Computed values

AlCoVTi in F-43m | HSE06 (remark: doubtful) | total magnetic moment per atom 0.8 μ_B/atom